Relaxed structures from a DFT study of CoCp2 adsorbed on aminated monoclinic HfO2(001), with 3.8 bridging NH2 and 3.8 bridging OH per nm²

They can include metastable forms and reference structures, such as a clean host or a free molecule. Learned potentials proposed many of the starting structures, and made any amorphous part.

A slab (C10CoH34Hf32N8O64, net moment 1 μB), relaxed in r2SCAN+rVV10 with the first 40 atoms held:
149
Lattice="10.179 0 0 0 10.3684 0 0 0 33" pbc="T T F"
H 4.284 1.05 5.001
H 9.373 1.047 5
H 4.287 6.232 5
H 9.374 6.232 5.001
H 3.098 2.048 5.49
H 8.188 2.046 5.488
H 3.101 7.231 5.486
H 8.187 7.23 5.488
N 3.767 1.36 5.815
N 8.857 1.359 5.814
N 3.769 6.543 5.813
N 8.856 6.543 5.814
O 4.429 3.962 6.258
O 9.518 3.962 6.258
O 4.428 9.146 6.258
O 9.518 9.146 6.258
H 0.518 0.019 6.366
H 5.608 0.019 6.365
H 0.519 5.203 6.365
H 5.607 5.203 6.369
O 1.145 0.739 6.639
O 6.234 0.739 6.64
O 1.146 5.925 6.638
O 6.234 5.923 6.642
Hf 2.993 4.974 7.156
Hf 8.082 4.974 7.157
Hf 2.992 10.159 7.157
Hf 8.082 10.158 7.157
Hf 5.071 2.413 7.383
Hf 10.161 2.412 7.382
Hf 5.071 7.597 7.383
Hf 10.16 7.596 7.383
O 1.775 3.385 7.637
O 6.864 3.384 7.637
O 1.775 8.568 7.637
O 6.864 8.569 7.637
O 3.574 1.24 8.471
O 8.664 1.239 8.471
O 3.574 6.424 8.47
O 8.663 6.423 8.471
O 4.039 3.897 8.774
O 9.128 3.897 8.774
O 4.039 9.082 8.774
O 9.127 9.081 8.776
O 0.782 1.69 9.328
O 5.873 1.689 9.328
O 0.782 6.874 9.328
O 5.871 6.874 9.328
Hf 2.464 2.775 9.656
Hf 7.553 2.776 9.657
Hf 2.464 7.96 9.656
Hf 7.552 7.961 9.658
Hf 4.699 0.222 10.111
Hf 9.787 0.223 10.11
Hf 4.697 5.407 10.109
Hf 9.786 5.407 10.11
O 1.319 4.299 10.368
O 6.409 4.299 10.369
O 1.321 9.485 10.366
O 6.41 9.482 10.374
O 3.129 1.332 11.046
O 8.216 1.333 11.049
O 3.127 6.517 11.046
O 8.216 6.518 11.047
O 3.624 3.839 11.33
O 8.713 3.839 11.332
O 3.626 9.023 11.33
O 8.713 9.025 11.335
O 0.34 0.869 12.014
O 5.432 0.87 12.015
O 0.337 6.051 12.014
O 5.43 6.055 12.013
Hf 2.055 4.949 12.266
Hf 7.146 4.949 12.268
Hf 2.055 10.131 12.267
Hf 7.149 10.135 12.276
Hf 4.287 2.4 12.72
Hf 9.376 2.4 12.723
Hf 4.29 7.587 12.721
Hf 9.375 7.586 12.722
O 0.892 3.467 13.033
O 5.979 3.47 13.034
O 0.897 8.64 13.022
O 5.983 8.654 13.039
O 2.706 1.276 13.608
O 7.801 1.279 13.619
O 2.712 6.46 13.609
O 7.795 6.463 13.612
O 3.187 3.94 13.901
O 8.275 3.94 13.902
O 3.187 9.122 13.897
O 8.281 9.129 13.914
O 4.957 1.817 14.749
O 10.051 6.995 14.748
O 10.053 1.82 14.754
O 4.959 7.003 14.757
Hf 1.684 2.758 14.979
Hf 6.763 2.76 14.985
Hf 1.68 7.934 14.976
Hf 6.767 7.946 14.992
Hf 3.75 0.209 15.224
Hf 3.75 5.398 15.227
Hf 8.836 5.398 15.224
Hf 8.838 0.217 15.251
O 0.519 4.449 15.693
O 5.608 4.454 15.695
O 0.53 9.622 15.656
O 5.607 9.635 15.698
H 1.146 5.172 15.97
H 6.231 5.176 15.979
H 1.137 10.329 15.991
H 6.23 10.358 15.985
O 2.326 1.231 16.136
O 7.372 1.223 16.136
O 2.306 6.4 16.137
O 7.398 6.407 16.138
N 2.979 3.822 16.56
N 8.054 3.834 16.564
N 2.974 9.002 16.557
N 8.064 9.002 16.564
H 3.639 3.124 16.882
H 8.722 3.171 16.939
H 3.638 8.309 16.882
H 8.742 8.322 16.888
H 10.085 1.7 17.184
H 2.443 4.114 17.369
H 7.516 4.169 17.354
H 2.429 9.281 17.365
H 7.562 9.315 17.387
C 10.002 1.265 18.169
H 0.311 4.841 18.295
H 7.837 1.433 18.648
H 1.961 0.944 18.677
C 0.928 0.909 18.989
C 8.835 1.183 18.975
C 0.242 4.511 19.321
H 8.229 4.55 19.722
H 2.347 3.97 19.838
Co 10.139 2.482 19.898
C 1.306 4.023 20.125
C 9.228 4.326 20.064
C 9.207 0.63 20.25
C 0.424 0.459 20.258
H 1.021 0.104 21.083
H 8.532 0.426 21.067
C 0.786 3.672 21.42
C 9.572 3.851 21.38
H 1.361 3.288 22.248
H 8.873 3.636 22.173

A slab (C10CoH34Hf32N8O64, net moment 1 μB), relaxed in r2SCAN+rVV10 with the first 40 atoms held:
149
Lattice="10.179 0 0 0 10.3684 0 0 0 33" pbc="T T F"
H 4.284 1.05 5.001
H 9.373 1.047 5
H 4.287 6.232 5
H 9.374 6.232 5.001
H 3.098 2.048 5.49
H 8.188 2.046 5.488
H 3.101 7.231 5.486
H 8.187 7.23 5.488
N 3.767 1.36 5.815
N 8.857 1.359 5.814
N 3.769 6.543 5.813
N 8.856 6.543 5.814
O 4.429 3.962 6.258
O 9.518 3.962 6.258
O 4.428 9.146 6.258
O 9.518 9.146 6.258
H 0.518 0.019 6.366
H 5.608 0.019 6.365
H 0.519 5.203 6.365
H 5.607 5.203 6.369
O 1.145 0.739 6.639
O 6.234 0.739 6.64
O 1.146 5.925 6.638
O 6.234 5.923 6.642
Hf 2.993 4.974 7.156
Hf 8.082 4.974 7.157
Hf 2.992 10.159 7.157
Hf 8.082 10.158 7.157
Hf 5.071 2.413 7.383
Hf 10.161 2.412 7.382
Hf 5.071 7.597 7.383
Hf 10.16 7.596 7.383
O 1.775 3.385 7.637
O 6.864 3.384 7.637
O 1.775 8.568 7.637
O 6.864 8.569 7.637
O 3.574 1.24 8.471
O 8.664 1.239 8.471
O 3.574 6.424 8.47
O 8.663 6.423 8.471
O 4.039 3.898 8.774
O 9.127 3.897 8.776
O 4.038 9.082 8.774
O 9.127 9.081 8.775
O 0.782 1.69 9.327
O 5.872 1.69 9.327
O 0.781 6.875 9.328
O 5.872 6.874 9.328
Hf 2.464 2.777 9.656
Hf 7.552 2.777 9.658
Hf 2.464 7.96 9.656
Hf 7.553 7.961 9.658
Hf 4.697 0.224 10.11
Hf 9.786 0.224 10.11
Hf 4.699 5.407 10.11
Hf 9.786 5.408 10.111
O 1.32 4.301 10.367
O 6.409 4.299 10.374
O 1.319 9.485 10.367
O 6.408 9.484 10.37
O 3.127 1.334 11.046
O 8.216 1.335 11.047
O 3.129 6.517 11.045
O 8.216 6.518 11.049
O 3.625 3.84 11.33
O 8.713 3.842 11.335
O 3.623 9.025 11.33
O 8.713 9.024 11.331
O 0.337 0.869 12.014
O 5.43 0.873 12.013
O 0.339 6.054 12.014
O 5.431 6.056 12.015
Hf 2.055 4.949 12.267
Hf 7.148 4.952 12.275
Hf 2.055 10.135 12.266
Hf 7.146 10.135 12.268
Hf 4.289 2.404 12.721
Hf 9.375 2.404 12.722
Hf 4.287 7.586 12.719
Hf 9.376 7.586 12.723
O 0.896 3.459 13.024
O 5.982 3.472 13.04
O 0.893 8.652 13.031
O 5.979 8.656 13.034
O 2.711 1.278 13.609
O 7.794 1.281 13.612
O 2.706 6.463 13.608
O 7.8 6.465 13.619
O 3.186 3.94 13.898
O 8.28 3.946 13.913
O 3.187 9.127 13.901
O 8.275 9.126 13.901
O 10.05 1.815 14.75
O 4.957 7.003 14.749
O 4.958 1.821 14.757
O 10.052 7.006 14.754
Hf 1.679 2.754 14.978
Hf 6.766 2.765 14.993
Hf 1.683 7.944 14.978
Hf 6.763 7.946 14.985
Hf 3.748 0.216 15.227
Hf 8.834 0.217 15.223
Hf 3.75 5.395 15.224
Hf 8.838 5.403 15.25
O 0.528 4.442 15.66
O 5.607 4.454 15.699
O 0.519 9.637 15.687
O 5.606 9.64 15.695
H 1.137 5.15 15.993
H 6.23 5.177 15.986
H 1.145 10.36 15.965
H 6.229 10.362 15.979
O 2.305 1.219 16.137
O 7.397 1.227 16.138
O 2.326 6.418 16.136
O 7.375 6.411 16.138
N 2.973 3.822 16.558
N 8.064 3.821 16.565
N 2.977 9.009 16.56
N 8.053 9.021 16.562
H 3.636 3.129 16.885
H 8.741 3.14 16.889
H 3.637 8.312 16.883
H 8.723 8.361 16.938
H 10.09 6.903 17.193
H 2.43 4.106 17.366
H 7.561 4.136 17.387
H 2.437 9.299 17.367
H 7.515 9.356 17.352
C 10.019 6.501 18.193
H 0.282 10.104 18.251
H 1.986 6.234 18.701
H 7.853 6.636 18.672
C 0.955 6.191 19.02
C 8.857 6.415 19.001
C 0.207 9.79 19.281
H 8.191 9.803 19.664
H 2.317 9.297 19.827
Co 10.137 7.766 19.891
C 9.192 9.601 20.016
C 1.274 9.333 20.105
C 0.466 5.761 20.299
C 9.245 5.91 20.292
H 1.071 5.44 21.132
H 8.577 5.716 21.117
C 9.533 9.148 21.342
C 0.751 9.002 21.402
H 8.831 8.933 22.132
H 1.324 8.642 22.241

A slab (C10CoH34Hf32N8O64, net moment 1 μB), relaxed in r2SCAN+rVV10 with the first 40 atoms held:
149
Lattice="10.179 0 0 0 10.3684 0 0 0 33" pbc="T T F"
H 4.284 1.05 5.001
H 9.373 1.047 5
H 4.287 6.232 5
H 9.374 6.232 5.001
H 3.098 2.048 5.49
H 8.188 2.046 5.488
H 3.101 7.231 5.486
H 8.187 7.23 5.488
N 3.767 1.36 5.815
N 8.857 1.359 5.814
N 3.769 6.543 5.813
N 8.856 6.543 5.814
O 4.429 3.962 6.258
O 9.518 3.962 6.258
O 4.428 9.146 6.258
O 9.518 9.146 6.258
H 0.518 0.019 6.366
H 5.608 0.019 6.365
H 0.519 5.203 6.365
H 5.607 5.203 6.369
O 1.145 0.739 6.639
O 6.234 0.739 6.64
O 1.146 5.925 6.638
O 6.234 5.923 6.642
Hf 2.993 4.974 7.156
Hf 8.082 4.974 7.157
Hf 2.992 10.159 7.157
Hf 8.082 10.158 7.157
Hf 5.071 2.413 7.383
Hf 10.161 2.412 7.382
Hf 5.071 7.597 7.383
Hf 10.16 7.596 7.383
O 1.775 3.385 7.637
O 6.864 3.384 7.637
O 1.775 8.568 7.637
O 6.864 8.569 7.637
O 3.574 1.24 8.471
O 8.664 1.239 8.471
O 3.574 6.424 8.47
O 8.663 6.423 8.471
O 4.039 3.897 8.774
O 9.127 3.897 8.776
O 4.038 9.082 8.774
O 9.127 9.081 8.775
O 0.783 1.69 9.327
O 5.872 1.69 9.328
O 0.781 6.874 9.328
O 5.872 6.874 9.328
Hf 2.464 2.776 9.656
Hf 7.552 2.777 9.658
Hf 2.464 7.959 9.656
Hf 7.553 7.96 9.658
Hf 4.697 0.223 10.11
Hf 9.787 0.223 10.11
Hf 4.7 5.406 10.111
Hf 9.787 5.407 10.111
O 1.321 4.301 10.366
O 6.41 4.298 10.374
O 1.32 9.484 10.367
O 6.409 9.483 10.37
O 3.128 1.333 11.046
O 8.217 1.334 11.047
O 3.129 6.516 11.046
O 8.217 6.518 11.049
O 3.626 3.839 11.33
O 8.714 3.841 11.336
O 3.624 9.024 11.33
O 8.714 9.023 11.332
O 0.338 0.868 12.014
O 5.431 0.871 12.013
O 0.34 6.053 12.015
O 5.432 6.054 12.015
Hf 2.055 4.947 12.267
Hf 7.15 4.952 12.276
Hf 2.056 10.134 12.266
Hf 7.146 10.134 12.268
Hf 4.291 2.404 12.721
Hf 9.375 2.402 12.722
Hf 4.287 7.585 12.719
Hf 9.377 7.585 12.723
O 0.898 3.456 13.022
O 5.984 3.47 13.039
O 0.893 8.652 13.033
O 5.979 8.654 13.034
O 2.712 1.276 13.609
O 7.795 1.279 13.612
O 2.707 6.461 13.608
O 7.802 6.463 13.619
O 3.188 3.939 13.897
O 8.282 3.945 13.914
O 3.188 9.125 13.9
O 8.275 9.124 13.902
O 10.052 1.812 14.748
O 4.957 7.002 14.749
O 4.96 1.819 14.757
O 10.053 7.005 14.754
Hf 1.681 2.75 14.976
Hf 6.768 2.763 14.993
Hf 1.684 7.943 14.979
Hf 6.763 7.945 14.985
Hf 3.751 0.214 15.226
Hf 8.836 0.214 15.224
Hf 3.75 5.393 15.224
Hf 8.839 5.402 15.252
O 0.53 4.438 15.656
O 5.607 4.452 15.698
O 0.52 9.634 15.692
O 5.609 9.639 15.695
H 1.138 5.145 15.991
H 6.23 5.175 15.984
H 1.147 10.357 15.969
H 6.232 10.361 15.979
O 2.307 1.215 16.136
O 7.4 1.224 16.138
O 2.326 6.415 16.137
O 7.372 6.408 16.136
N 2.976 3.817 16.556
N 8.064 3.819 16.565
N 2.982 9.006 16.558
N 8.056 9.019 16.565
H 3.641 3.124 16.879
H 8.742 3.138 16.89
H 3.642 8.307 16.879
H 8.725 8.357 16.938
H 10.085 6.887 17.181
H 2.43 4.092 17.365
H 7.562 4.134 17.387
H 2.448 9.298 17.369
H 7.519 9.354 17.356
C 9.994 6.451 18.165
H 0.382 10.017 18.297
H 1.948 6.08 18.666
H 7.836 6.665 18.651
C 0.915 6.067 18.981
C 8.83 6.393 18.974
C 0.316 9.683 19.322
H 8.31 9.776 19.747
H 2.413 9.086 19.814
Co 10.171 7.66 19.895
C 1.377 9.165 20.114
C 9.307 9.527 20.077
C 0.407 5.624 20.249
C 9.194 5.833 20.248
H 0.997 5.252 21.072
H 8.518 5.645 21.067
C 0.864 8.825 21.413
C 9.653 9.036 21.387
H 1.438 8.424 22.234
H 8.959 8.834 22.187

A slab (C10CoH34Hf32N8O64, net moment 1 μB), relaxed in r2SCAN+rVV10 with the first 40 atoms held:
149
Lattice="10.179 0 0 0 10.3684 0 0 0 33" pbc="T T F"
H 4.284 1.05 5.001
H 9.373 1.047 5
H 4.287 6.232 5
H 9.374 6.232 5.001
H 3.098 2.048 5.49
H 8.188 2.046 5.488
H 3.101 7.231 5.486
H 8.187 7.23 5.488
N 3.767 1.36 5.815
N 8.857 1.359 5.814
N 3.769 6.543 5.813
N 8.856 6.543 5.814
O 4.429 3.962 6.258
O 9.518 3.962 6.258
O 4.428 9.146 6.258
O 9.518 9.146 6.258
H 0.518 0.019 6.366
H 5.608 0.019 6.365
H 0.519 5.203 6.365
H 5.607 5.203 6.369
O 1.145 0.739 6.639
O 6.234 0.739 6.64
O 1.146 5.925 6.638
O 6.234 5.923 6.642
Hf 2.993 4.974 7.156
Hf 8.082 4.974 7.157
Hf 2.992 10.159 7.157
Hf 8.082 10.158 7.157
Hf 5.071 2.413 7.383
Hf 10.161 2.412 7.382
Hf 5.071 7.597 7.383
Hf 10.16 7.596 7.383
O 1.775 3.385 7.637
O 6.864 3.384 7.637
O 1.775 8.568 7.637
O 6.864 8.569 7.637
O 3.574 1.24 8.471
O 8.664 1.239 8.471
O 3.574 6.424 8.47
O 8.663 6.423 8.471
O 4.039 3.897 8.774
O 9.128 3.897 8.774
O 4.038 9.082 8.775
O 9.127 9.081 8.775
O 0.782 1.69 9.329
O 5.873 1.688 9.328
O 0.781 6.875 9.328
O 5.872 6.874 9.328
Hf 2.465 2.776 9.657
Hf 7.554 2.775 9.657
Hf 2.464 7.959 9.657
Hf 7.553 7.96 9.658
Hf 4.699 0.222 10.11
Hf 9.788 0.222 10.111
Hf 4.698 5.407 10.11
Hf 9.787 5.407 10.11
O 1.323 4.303 10.364
O 6.409 4.298 10.37
O 1.321 9.483 10.369
O 6.409 9.481 10.372
O 3.128 1.332 11.047
O 8.218 1.333 11.047
O 3.128 6.517 11.046
O 8.217 6.517 11.048
O 3.626 3.839 11.329
O 8.714 3.839 11.33
O 3.626 9.023 11.333
O 8.714 9.023 11.333
O 0.339 0.864 12.016
O 5.432 0.871 12.013
O 0.339 6.051 12.017
O 5.431 6.056 12.014
Hf 2.058 4.949 12.266
Hf 7.147 4.949 12.268
Hf 2.057 10.132 12.269
Hf 7.147 10.133 12.272
Hf 4.289 2.401 12.719
Hf 9.377 2.4 12.72
Hf 4.29 7.587 12.724
Hf 9.378 7.586 12.723
O 0.9 3.455 13.017
O 5.981 3.469 13.035
O 0.895 8.648 13.034
O 5.981 8.656 13.042
O 2.712 1.275 13.611
O 7.799 1.276 13.614
O 2.711 6.461 13.61
O 7.799 6.462 13.614
O 3.191 3.939 13.897
O 8.279 3.939 13.899
O 3.188 9.124 13.905
O 8.279 9.123 13.906
O 4.963 1.815 14.753
O 10.053 1.819 14.753
O 4.964 7.001 14.756
O 10.052 7.004 14.756
Hf 1.685 2.753 14.973
Hf 6.768 2.757 14.987
Hf 1.681 7.945 14.988
Hf 6.771 7.945 14.995
Hf 3.752 0.213 15.231
Hf 8.842 0.213 15.232
Hf 3.755 5.395 15.222
Hf 8.838 5.4 15.223
O 0.529 4.449 15.647
O 5.611 4.449 15.696
O 0.528 9.64 15.686
O 5.613 9.636 15.703
H 1.151 5.157 15.958
H 6.234 5.169 15.986
H 1.145 10.355 15.994
H 6.235 10.354 15.996
O 2.321 1.231 16.14
O 7.405 1.228 16.142
O 2.323 6.41 16.136
O 7.396 6.404 16.142
N 8.071 3.824 16.549
N 2.967 3.834 16.56
N 2.978 9.009 16.564
N 8.072 9.008 16.564
H 3.61 3.135 16.913
H 8.739 3.133 16.869
H 3.645 8.317 16.886
H 8.745 8.331 16.908
H 7.572 4.145 17.37
H 2.429 4.17 17.352
H 0.108 6.449 17.354
H 2.451 9.308 17.377
H 7.556 9.329 17.376
H 0.527 2.911 17.956
C 10.176 6.58 18.418
H 8.005 6.318 18.8
C 0.428 3.106 19.012
H 2.124 6.817 19.029
C 8.997 6.493 19.19
C 1.085 6.762 19.319
H 8.415 2.973 19.385
H 2.528 3.571 19.624
C 9.41 3.162 19.76
C 1.485 3.479 19.892
Co 0.127 5.028 19.876
C 9.343 6.75 20.567
C 0.555 6.946 20.64
C 9.742 3.452 21.133
C 0.955 3.617 21.219
H 8.651 6.764 21.395
H 1.131 7.124 21.535
H 9.035 3.547 21.942
H 1.518 3.882 22.101

A slab (C10CoH34Hf32N8O64, net moment 1 μB), relaxed in r2SCAN+rVV10 with the first 40 atoms held:
149
Lattice="10.179 0 0 0 10.3684 0 0 0 33" pbc="T T F"
H 4.284 1.05 5.001
H 9.373 1.047 5
H 4.287 6.232 5
H 9.374 6.232 5.001
H 3.098 2.048 5.49
H 8.188 2.046 5.488
H 3.101 7.231 5.486
H 8.187 7.23 5.488
N 3.767 1.36 5.815
N 8.857 1.359 5.814
N 3.769 6.543 5.813
N 8.856 6.543 5.814
O 4.429 3.962 6.258
O 9.518 3.962 6.258
O 4.428 9.146 6.258
O 9.518 9.146 6.258
H 0.518 0.019 6.366
H 5.608 0.019 6.365
H 0.519 5.203 6.365
H 5.607 5.203 6.369
O 1.145 0.739 6.639
O 6.234 0.739 6.64
O 1.146 5.925 6.638
O 6.234 5.923 6.642
Hf 2.993 4.974 7.156
Hf 8.082 4.974 7.157
Hf 2.992 10.159 7.157
Hf 8.082 10.158 7.157
Hf 5.071 2.413 7.383
Hf 10.161 2.412 7.382
Hf 5.071 7.597 7.383
Hf 10.16 7.596 7.383
O 1.775 3.385 7.637
O 6.864 3.384 7.637
O 1.775 8.568 7.637
O 6.864 8.569 7.637
O 3.574 1.24 8.471
O 8.664 1.239 8.471
O 3.574 6.424 8.47
O 8.663 6.423 8.471
O 4.037 3.898 8.776
O 9.129 3.897 8.774
O 4.037 9.082 8.775
O 9.128 9.081 8.774
O 0.783 1.689 9.326
O 5.871 1.69 9.328
O 0.783 6.872 9.327
O 5.87 6.875 9.329
Hf 2.463 2.777 9.658
Hf 7.553 2.776 9.656
Hf 2.464 7.96 9.657
Hf 7.553 7.96 9.657
Hf 4.697 0.223 10.11
Hf 9.787 0.223 10.11
Hf 4.697 5.408 10.11
Hf 9.788 5.406 10.111
O 1.319 4.298 10.374
O 6.41 4.302 10.366
O 1.318 9.482 10.37
O 6.409 9.483 10.368
O 3.126 1.334 11.047
O 8.217 1.333 11.046
O 3.126 6.517 11.049
O 8.218 6.516 11.046
O 3.623 3.841 11.335
O 8.715 3.839 11.33
O 3.623 9.023 11.332
O 8.713 9.024 11.331
O 0.341 0.872 12.013
O 5.426 0.867 12.014
O 0.342 6.055 12.015
O 5.429 6.053 12.015
Hf 7.144 4.947 12.267
Hf 2.059 4.951 12.276
Hf 2.056 10.133 12.268
Hf 7.144 10.134 12.266
Hf 4.285 2.402 12.722
Hf 9.379 2.403 12.721
Hf 4.286 7.584 12.724
Hf 9.375 7.584 12.72
O 0.893 3.47 13.04
O 5.986 3.456 13.022
O 0.888 8.654 13.035
O 5.981 8.652 13.034
O 2.704 1.279 13.612
O 7.801 1.276 13.609
O 2.711 6.463 13.619
O 7.794 6.461 13.609
O 3.191 3.945 13.914
O 8.276 3.938 13.897
O 3.184 9.124 13.902
O 8.275 9.124 13.901
O 4.961 1.811 14.748
O 10.044 7.002 14.75
O 10.048 1.819 14.757
O 4.962 7.005 14.755
Hf 6.769 2.75 14.976
Hf 1.677 2.762 14.992
Hf 1.671 7.945 14.985
Hf 6.772 7.943 14.981
Hf 3.745 0.214 15.224
Hf 8.838 0.213 15.227
Hf 8.837 5.393 15.225
Hf 3.748 5.402 15.252
O 5.618 4.438 15.656
O 0.516 4.451 15.698
O 0.517 9.638 15.695
O 5.607 9.633 15.696
H 6.226 5.144 15.991
H 1.138 5.175 15.983
H 1.14 10.361 15.979
H 6.234 10.357 15.973
O 2.308 1.223 16.138
O 7.395 1.216 16.137
O 2.28 6.407 16.135
O 7.414 6.415 16.138
N 2.972 3.818 16.564
N 8.063 3.817 16.557
N 2.963 9.018 16.565
N 8.069 9.007 16.561
H 3.651 3.138 16.889
H 8.727 3.124 16.881
H 8.729 8.309 16.883
H 3.632 8.356 16.939
H 4.987 6.885 17.188
H 2.47 4.133 17.386
H 7.517 4.094 17.365
H 7.534 9.3 17.37
H 2.426 9.354 17.356
C 4.89 6.442 18.169
H 5.409 10.005 18.318
H 2.726 6.634 18.637
H 7.022 6.088 18.686
C 5.987 6.064 18.993
C 3.72 6.369 18.966
C 5.34 9.671 19.342
H 7.441 9.098 19.845
H 3.151 9.736 19.755
Co 5.039 7.643 19.907
C 6.403 9.163 20.139
C 4.15 9.498 20.089
C 4.079 5.806 20.241
C 5.472 5.608 20.253
H 6.059 5.237 21.079
H 3.397 5.607 21.054
C 5.886 8.816 21.435
C 4.495 9.008 21.4
H 3.798 8.798 22.196
H 6.46 8.421 22.259

A slab (C10CoH34Hf32N8O64, net moment 1 μB), relaxed in r2SCAN+rVV10 with the first 40 atoms held:
149
Lattice="10.179 0 0 0 10.3684 0 0 0 33" pbc="T T F"
H 4.284 1.05 5.001
H 9.373 1.047 5
H 4.287 6.232 5
H 9.374 6.232 5.001
H 3.098 2.048 5.49
H 8.188 2.046 5.488
H 3.101 7.231 5.486
H 8.187 7.23 5.488
N 3.767 1.36 5.815
N 8.857 1.359 5.814
N 3.769 6.543 5.813
N 8.856 6.543 5.814
O 4.429 3.962 6.258
O 9.518 3.962 6.258
O 4.428 9.146 6.258
O 9.518 9.146 6.258
H 0.518 0.019 6.366
H 5.608 0.019 6.365
H 0.519 5.203 6.365
H 5.607 5.203 6.369
O 1.145 0.739 6.639
O 6.234 0.739 6.64
O 1.146 5.925 6.638
O 6.234 5.923 6.642
Hf 2.993 4.974 7.156
Hf 8.082 4.974 7.157
Hf 2.992 10.159 7.157
Hf 8.082 10.158 7.157
Hf 5.071 2.413 7.383
Hf 10.161 2.412 7.382
Hf 5.071 7.597 7.383
Hf 10.16 7.596 7.383
O 1.775 3.385 7.637
O 6.864 3.384 7.637
O 1.775 8.568 7.637
O 6.864 8.569 7.637
O 3.574 1.24 8.471
O 8.664 1.239 8.471
O 3.574 6.424 8.47
O 8.663 6.423 8.471
O 4.039 3.898 8.774
O 9.128 3.897 8.774
O 4.039 9.082 8.774
O 9.127 9.081 8.776
O 0.782 1.69 9.328
O 5.873 1.689 9.328
O 0.782 6.874 9.328
O 5.871 6.875 9.328
Hf 2.464 2.776 9.656
Hf 7.553 2.776 9.657
Hf 2.464 7.96 9.656
Hf 7.552 7.961 9.658
Hf 4.699 0.222 10.111
Hf 9.787 0.224 10.111
Hf 4.697 5.408 10.109
Hf 9.786 5.407 10.11
O 1.32 4.3 10.368
O 6.409 4.299 10.369
O 1.321 9.486 10.366
O 6.41 9.483 10.374
O 3.129 1.333 11.046
O 8.217 1.334 11.049
O 3.127 6.517 11.046
O 8.216 6.519 11.047
O 3.624 3.84 11.33
O 8.713 3.839 11.332
O 3.626 9.024 11.33
O 8.714 9.026 11.336
O 0.34 0.869 12.014
O 5.432 0.871 12.015
O 0.337 6.052 12.014
O 5.431 6.056 12.013
Hf 2.056 4.95 12.266
Hf 7.146 4.95 12.268
Hf 2.055 10.132 12.267
Hf 7.149 10.136 12.276
Hf 4.287 2.401 12.719
Hf 9.377 2.401 12.723
Hf 4.29 7.588 12.721
Hf 9.375 7.587 12.722
O 0.893 3.468 13.032
O 5.979 3.471 13.034
O 0.897 8.642 13.023
O 5.984 8.655 13.04
O 2.707 1.278 13.608
O 7.802 1.28 13.619
O 2.712 6.461 13.609
O 7.795 6.464 13.612
O 3.188 3.942 13.9
O 8.275 3.941 13.901
O 3.187 9.123 13.897
O 8.282 9.13 13.914
O 4.957 1.819 14.75
O 10.052 6.997 14.749
O 10.053 1.821 14.754
O 4.959 7.004 14.757
Hf 1.684 2.759 14.979
Hf 6.763 2.761 14.986
Hf 1.68 7.936 14.977
Hf 6.767 7.948 14.993
Hf 3.75 0.21 15.224
Hf 3.75 5.399 15.227
Hf 8.836 5.4 15.224
Hf 8.839 0.219 15.252
O 0.52 4.451 15.691
O 5.608 4.455 15.695
O 0.529 9.624 15.659
O 5.608 9.637 15.698
H 1.147 5.174 15.967
H 6.231 5.178 15.979
H 1.138 10.331 15.992
H 6.23 10.36 15.985
O 2.327 1.232 16.137
O 7.373 1.225 16.136
O 2.306 6.401 16.137
O 7.399 6.409 16.138
N 2.98 3.823 16.559
N 8.055 3.836 16.564
N 2.975 9.003 16.557
N 8.064 9.004 16.565
H 3.64 3.124 16.881
H 8.724 3.175 16.939
H 3.639 8.31 16.881
H 8.742 8.323 16.89
H 10.091 1.713 17.186
H 2.444 4.115 17.368
H 7.518 4.172 17.355
H 2.43 9.282 17.366
H 7.562 9.319 17.387
C 10.002 1.29 18.175
H 0.348 4.865 18.281
H 1.958 0.947 18.686
H 7.84 1.482 18.65
C 0.925 0.927 19
C 8.836 1.225 18.978
C 0.278 4.54 19.308
H 8.269 4.612 19.718
H 2.38 3.974 19.82
Co 10.157 2.518 19.895
C 1.341 4.041 20.112
C 9.267 4.377 20.056
C 0.418 0.488 20.268
C 9.203 0.685 20.261
H 1.009 0.13 21.097
H 8.526 0.497 21.08
C 0.824 3.708 21.412
C 9.611 3.897 21.371
H 1.397 3.322 22.24
H 8.913 3.692 22.168
